Simulation summary

An ordered monolayer of the sulfonic acid C4H10O3S (R-SO3H → RSO3* + ½ H2, R = butyl) on (110) face of bare tantalum (3.72 molecules per nm², 2 per cell) was studied in r2SCAN+rVV10 on rev-vdW-DF2 geometries (remark: this kind of calculation missed its lab check; such changes were mostly too negative), where its overlayer-induced change in work function ΔW equals -3.35 eV.